DFT results

- Si-terminated NbSi₂(10-12) with one Nb atom 3.3 Å below the surface replaced by Zn: r²SCAN+rVV10 on rescaled rev-vdW-DF2 geometries (remark: the same calculation in rev-vdW-DF2 missed its lab check on pure metals) substitution energy (Zn taken from solid Zn, Nb returned to solid Nb) 3.39 eV, segregation energy (from the like site 4.1 Å deep, negative if this site is favored) -0.53 eV
- substitutional As impurity at a lattice site 3.7 Å beneath the (110) surface of Cu: BEEF-vdW on rescaled rev-vdW-DF2 geometries (remark: the same calculation in rev-vdW-DF2 missed its lab check on pure metals) substitution energy (As taken from gaseous AsH3 minus 3/2 H2, Cu returned to solid Cu) -0.40 eV